Within BEEF-vdW, the (110) face of calcium lead hydride (Ca3PbH2) in #63 (6.9 Å thick film) is found to have a WF of 3.14 eV.